| crystal | case | functional | remark | E(+1/-1) − Ev, m-HfO2 [eV] |
|---|---|---|---|---|
| Y on Hf's site near the interface of monoclinic HfO2(001) on amorphous SiO2 | 0.9 Å into the monoclinic HfO2 from interface 2, at a site bonded to 7 O | r2SCAN | one site in one model; the same calculation in HSE06 missed its lab check | 0.68 |